Sr_Zr–F_O in monoclinic zirconia (charge 0, spin 1/2, on the O site with 3 Zr at a mean 2.09 Å, about C1 symmetry, nucleus: O with 2 Zr at 2.05 to 2.12 Å, 1 O at 2.09 Å and 1 Sr at 2.38 Å, with the most spin) was studied in HSE06 (remark: this charge is never the stable one), where its principal ¹⁷O hyperfine value (smallest in size) equals 34.1 MHz, its principal ¹⁷O hyperfine value (middle in size) equals 35.7 MHz, its principal ¹⁷O hyperfine value (largest in size) equals -236 MHz and its core-polarization part of the isotropic ¹⁷O hyperfine coupling equals 77.9 MHz. Fe_Hf in hafnon (hafnium silicate) (charge 0, spin 3, about C1 symmetry, nucleus: O with 1 Si at 1.63 Å, 1 Fe at 1.99 Å and 1 Hf at 2.23 Å, 1.99 Å from the atom with the most spin, mean of 2 alike) was studied in HSE06 (remark: the ground state is unsure), where its principal ¹⁷O hyperfine value (smallest in size) equals -9.91 MHz, its principal ¹⁷O hyperfine value (middle in size) equals -11.2 MHz, its principal ¹⁷O hyperfine value (largest in size) equals -16.1 MHz and its core-polarization part of the isotropic ¹⁷O hyperfine coupling equals 1.81 MHz. Within HSE06, Pt_Ti in tetragonal strontium titanate (I4/mcm, #140) (charge -1, spin 1/2, about C1 symmetry, nucleus: O with 1 Ti at 1.92 Å, 1 Pt at 2.00 Å and 4 Sr at 2.62 to 2.90 Å, 2.0 Å from the atom with the most spin) (remark: some of the distortion may be the host's own) is found to have a principal ¹⁷O hyperfine value (smallest in size) of -10.5 MHz, a principal ¹⁷O hyperfine value (middle in size) of -10.6 MHz, a principal ¹⁷O hyperfine value (largest in size) of -16.0 MHz and a core-polarization part of the isotropic ¹⁷O hyperfine coupling of 0.88 MHz. Within HSE06, Mg on In's site next to Mg on In's site in bixbyite In2O3 (Ia-3) (charge -1, spin 1/2, on the In site with 6 O at a mean 2.18 Å and the In site with 6 O at a mean 2.19 Å, about C1 symmetry, nucleus: O with 1 Mg at 2.10 Å and 3 In at 2.17 to 2.24 Å, 2.62 Å from the atom with the most spin) (remark: this charge is never the stable one) is found to have a principal ¹⁷O hyperfine value (smallest in size) of -3.55 MHz, a principal ¹⁷O hyperfine value (middle in size) of -3.76 MHz, a principal ¹⁷O hyperfine value (largest in size) of -49.2 MHz and a core-polarization part of the isotropic ¹⁷O hyperfine coupling of 13.0 MHz. Within HSE06, Ca on Al's site next to Y on Al's site in α-Al2O3 (R-3c) (charge 0, spin 1/2, about C1 symmetry, nucleus: O with 3 Al at 1.87 to 1.98 Å and 1 Ca at 2.47 Å, with the most spin) is found to have a principal ¹⁷O hyperfine value (smallest in size) of 50.4 MHz, a principal ¹⁷O hyperfine value (middle in size) of 50.7 MHz, a principal ¹⁷O hyperfine value (largest in size) of -249 MHz and a core-polarization part of the isotropic ¹⁷O hyperfine coupling of 84.4 MHz. Ga on Mg's site next to Ti on Mg's site in MgO (Fm-3m) (charge 0, spin 1/2, about C2v symmetry, nucleus: O with 5 Mg at 2.01 to 2.16 Å and 1 Ga at 2.24 Å, 3.5 Å from the atom with the most spin, mean of 2 alike) was studied in HSE06 (remark: this charge is never the stable one), where its principal ¹⁷O hyperfine value (smallest in size) equals 12.5 MHz, its principal ¹⁷O hyperfine value (middle in size) equals 13.9 MHz, its principal ¹⁷O hyperfine value (largest in size) equals 17.9 MHz and its core-polarization part of the isotropic ¹⁷O hyperfine coupling equals -0.68 MHz. Within HSE06, Sr_Hf–Mg_Hf in ordered Hf₀.₅Zr₀.₅O₂ (Pc, #7) (polar orthorhombic phase, Hf and Zr in alternate (001) planes, charge -1, spin 1/2, about C1 symmetry, nucleus: O with 1 Hf at 2.09 Å, 2 Zr at 2.10 to 2.20 Å and 1 Mg at 2.31 Å, 2.85 Å from the atom with the most spin) (remark: this charge is never the stable one) is found to have a principal ¹⁷O hyperfine value (smallest in size) of -2.94 MHz, a principal ¹⁷O hyperfine value (middle in size) of -3.02 MHz, a principal ¹⁷O hyperfine value (largest in size) of -10.9 MHz and a core-polarization part of the isotropic ¹⁷O hyperfine coupling of 1.94 MHz. Fe_Ga–Al_Ga in monoclinic gallium oxide (charge +1, spin 2, on the Ga site with 6 O at a mean 2.00 Å and the Ga site with 6 O at a mean 2.00 Å, about C1 symmetry, nucleus: O with 2 Ga at 1.84 to 1.94 Å and 1 Fe at 1.97 Å, 1.97 Å from the atom with the most spin) was studied in HSE06 (remark: the ground state is unsure), where its principal ¹⁷O hyperfine value (smallest in size) equals -13.9 MHz, its principal ¹⁷O hyperfine value (middle in size) equals -18.3 MHz, its principal ¹⁷O hyperfine value (largest in size) equals -29.1 MHz and its core-polarization part of the isotropic ¹⁷O hyperfine coupling equals 6.12 MHz. Zr on Hf's site next to a vacancy of O in monoclinic HfO2 (P21/c) (charge -1, spin 1/2, on the O site with 4 Hf at a mean 2.20 Å, about C1 symmetry, nucleus: O with 4 Hf at 2.12 to 2.26 Å, 3.89 Å from the atom with the most spin) was studied in HSE06, where its principal ¹⁷O hyperfine value (smallest in size) equals -1.49 MHz, its principal ¹⁷O hyperfine value (middle in size) equals -1.98 MHz, its principal ¹⁷O hyperfine value (largest in size) equals -11.0 MHz and its core-polarization part of the isotropic ¹⁷O hyperfine coupling equals 1.85 MHz. Y_Ge in alpha-quartz germanium dioxide (P3₁21, #152) (charge +1, spin 1, about C1 symmetry, nucleus: O with 1 Ge at 1.70 Å and 1 Y at 2.01 Å, 3.03 Å from the atom with the most spin) was studied in HSE06 (remark: a lower, rearranged state exists; the ground state is unsure), where its principal ¹⁷O hyperfine value (smallest in size) equals 0.16 MHz, its principal ¹⁷O hyperfine value (middle in size) equals 0.44 MHz, its principal ¹⁷O hyperfine value (largest in size) equals -5.49 MHz and its core-polarization part of the isotropic ¹⁷O hyperfine coupling equals 1.57 MHz. Y_Zr in zircon-type ZrSiO₄ (charge +1, spin 1, about C1 symmetry, nucleus: O with 1 Si at 1.66 Å and 2 Zr at 2.22 to 2.28 Å, 2.45 Å from the atom with the most spin) was studied in HSE06, where its principal ¹⁷O hyperfine value (smallest in size) equals 4.08 MHz, its principal ¹⁷O hyperfine value (middle in size) equals 4.65 MHz, its principal ¹⁷O hyperfine value (largest in size) equals -67.6 MHz and its core-polarization part of the isotropic ¹⁷O hyperfine coupling equals 20.3 MHz. N_O–Hf_Si in alpha-quartz silica (P3₂21, #154) (charge +1, spin 1, about C1 symmetry, nucleus: O with 2 Si at 1.60 to 1.62 Å, 2.62 Å from the atom with the most spin) was studied in HSE06, where its principal ¹⁷O hyperfine value (smallest in size) equals -6.30 MHz, its principal ¹⁷O hyperfine value (middle in size) equals -7.50 MHz, its principal ¹⁷O hyperfine value (largest in size) equals -14.3 MHz and its core-polarization part of the isotropic ¹⁷O hyperfine coupling equals 2.12 MHz.